Computed values

compound  symmetry  case  theory  remark  result
SiH2I2* → SiHI2* + H* on O-precovered, Si-terminated Mo3Si(110) (17.0 O/nm²)  -  in-plane cell area 1.35 nm²  harmonic transition-state theory on rev-vdW-DF2  this method missed its lab check on clean surfaces' barriers; the layer has a lower arrangement that the search missed; the barrier may be too high, as the path starts above the reactants' lowest state; the saddle has no imaginary mode on a rigid slab; the surface itself rearranges; counts from the reactant's rearranged layer; the top may be too high, as its layer is in a higher form than the reactant's; the search may have missed a lower arrangement of the layer; may include a further rebuilding of the surface; any barrier to entering the layer is left out; the saddle is mainly another motion than the bond's breaking  common logarithm of the reaction probability per surface collision from the gas phase at 300 °C, layer blocking not included -5.6
Zn2SnO4 (P4122) with 3.12% of the O sites occupied by F (1.5×10²¹ cm⁻³)  -  neutral dopants in a periodic cell, adjacent to 3 Zn and 1 Sn, pure-host r2SCAN lattice, point group 1 at the site, spin-orbit coupling excluded  HSE06 on r²SCAN geometries  this method missed its lab check; another form is close in energy, and other methods may prefer it  optical band gap widening of the undoped host with the same number of electrons in the rigid-band model 1.384 eV; rigid-band conductivity effective mass of the pure host at the same free-electron density 0.454 m0; unscreened intraband plasma energy ħω_p of the dopant-free host with the Fermi level rigidly shifted to the same electron density 2.17 eV
amorphous oxide with a metal composition of In:Ga:Zn = 3:2:1  -  O atom (bonded to 3 In and 1 Zn at 2.04 to 2.30 Å), defect-free quenched configuration #3  r²SCAN with semicore states  such values missed their lab check; a learned potential made the glass  ¹⁷O QCC (C_Q) -2.28 MHz
interstitial nitrogen close to the interface of SiO2 with the (001) face of silicon (model 2)  -  EF at the VBM of Si, vs. N2 molecules, 1.3 Å into the Si from interface 1, bonded to 3 Si (charge +1) and 3 Si (charge -1)  hybrid DFT (HSE06)  one site in one model; includes a wider rearrangement of the stack; the defect moves or rebonds away from this site; not checked against measurements  defect formation energy in charge state 0 0.02 eV; defect formation energy in charge state -1 0.83 eV
N2 adsorbed on fluorinated rutile SnO2(110) with 4.7 terminal and 4.7 bridging F per nm²  -  molecular adsorption, coverage 0.78 nm⁻²  rev-vdW-DF2//r²SCAN+rVV10  not checked against measurements; depends on the slab's thickness  E_ads (negative for stable adsorption) -0.13 eV
disilicon dinitride oxide (Si2N2O)  Cmc21, #36  (O_N–N_O) defect complex, minimum-energy configuration at every charge state  hybrid DFT (HSE06)  its two charges lie on unlike sites or axes; not checked against measurements  E(+/0) - E_VBM 1.10 eV; d(ET − EV)/dp, +1/0 level 6 meV/GPa; ∂(E_CBM − ε(+1/0))/∂P 52 meV/GPa
platinum dialuminide (PtAl2)  Fm-3m, #225  fluorite structure, equibiaxial tensile strain in the (110) plane, relaxed along the plane normal  DFT (PBEsol)  not checked against measurements; in r2SCAN an instability sets in before the peak  ideal biaxial strength (first maximum of the true stress) 4.92 GPa; biaxial ε_eng at σ_peak 4.5 %
amorphous Ga2O3  -  Ga atom (bonded to 4 O; to 5 O without the defect; 3.47 Å from the defect) at an O vacancy (charge 0; the missing O was bonded to 3 Ga; nearest metals Ga at 1.6 Å, Ga at 1.7 Å, Ga at 1.8 Å, Ga at 3.2 Å and Ga at 3.4 Å)  HSE06 on r²SCAN geometries  such values missed their lab check; a learned potential made the glass  ⁷¹Ga QCC (C_Q) 27.4 MHz